First-principles data

DyBe13 in Fm-3c
functional: r²SCAN
reflectivity at 450 nm: 43 %
reflectivity at 550 nm: 48 %
reflectivity at 633 nm: 48 %
reflectivity at 650 nm: 48 %

tetragonal Cs$_3$Re$_2$OF$_{10}$ in I4/mmm
functional: r2SCAN shifted to the HSE06 gap
n(E ⊥ c) at 589 nm: 1.54
index of refraction for c-polarized light (589 nm): 2.23